Computed values

Crystal, Symmetry, Method, Result
intermetallic Rh₃In, #194, r2SCAN, "electron–phonon coupling constant times mean square phonon energy (r2SCAN, including any spin–orbit correction) 88 meV²; Allen-Dynes logarithmic average frequency ωln (r2SCAN, any SOC correction included) 16.3 meV"
scandium rhodium boride ScRh₃B, #221, r2SCAN, "electron–phonon coupling constant times mean square phonon energy (r2SCAN, including any spin–orbit correction) 190 meV²; Allen-Dynes logarithmic average frequency ωln (r2SCAN, any SOC correction included) 17.2 meV"
Ni3Sn-type LaAl3, P63/mmc, r2SCAN, "electron–phonon coupling constant times mean square phonon energy (r2SCAN, including any spin–orbit correction) 192 meV²; Allen-Dynes logarithmic average frequency ωln (r2SCAN, any SOC correction included) 21.5 meV; μ₀H_c(0 K) 0 mT"
titanium silicide Ti₂Si, #140, r2SCAN, "electron–phonon coupling constant times mean square phonon energy (r2SCAN, including any spin–orbit correction) 189 meV²; Allen-Dynes logarithmic average frequency ωln (r2SCAN, any SOC correction included) 25.6 meV"
Ba3Nb2S7, I4/mmm, r2SCAN, "electron–phonon coupling constant times mean square phonon energy (r2SCAN, including any spin–orbit correction) 150 meV²; Allen-Dynes logarithmic average frequency ωln (r2SCAN, any SOC correction included) 17.1 meV; μ₀H_c(0 K) 0 mT"
intermetallic LiZr₃In₄, #123, r2SCAN, "electron–phonon coupling constant times mean square phonon energy (r2SCAN, including any spin–orbit correction) 99 meV²; Allen-Dynes logarithmic average frequency ωln (r2SCAN, any SOC correction included) 14.3 meV"
intermetallic TiAg₂, #129, r2SCAN, "electron–phonon coupling constant times mean square phonon energy (r2SCAN, including any spin–orbit correction) 148 meV²; logarithmically averaged phonon energy ħω_log 16.4 meV"
VTi₃C₂Sb₂, #156, "Eliashberg theory (on r²SCAN's linear response, with PBEsol's spin-orbit correction)", "electron–phonon coupling constant times mean square phonon energy (r2SCAN, including any spin–orbit correction) 472 meV²; Allen-Dynes logarithmic average frequency ωln (r2SCAN, any SOC correction included) 25.8 meV"
intermetallic Nb₅W₃, #123, "Eliashberg theory (on r²SCAN's linear response, with PBEsol's spin-orbit correction)", "electron–phonon coupling constant times mean square phonon energy (r2SCAN, including any spin–orbit correction) 201 meV²; Allen-Dynes logarithmic average frequency ωln (r2SCAN, any SOC correction included) 15.1 meV"
indium telluride In₅Te₆, #12, "Eliashberg theory (on r²SCAN's linear response, with PBEsol's spin-orbit correction)", "electron–phonon coupling constant times mean square phonon energy (r2SCAN, including any spin–orbit correction) 47 meV²; logarithmically averaged phonon energy ħω_log 8.8 meV"
intermetallic TcIn, #139, r2SCAN, "electron–phonon coupling constant times mean square phonon energy (r2SCAN, including any spin–orbit correction) 140 meV²; Allen-Dynes logarithmic average frequency ωln (r2SCAN, any SOC correction included) 16.9 meV; depairing critical current density in the clean limit 0.00 MA/cm²"
yttrium tin germanide YSnGe, #63, "Eliashberg theory (on r²SCAN's linear response, with PBEsol's spin-orbit correction)", "electron–phonon coupling constant times mean square phonon energy (r2SCAN, including any spin–orbit correction) 108 meV²; Allen-Dynes logarithmic average frequency ωln (r2SCAN, any SOC correction included) 12.8 meV"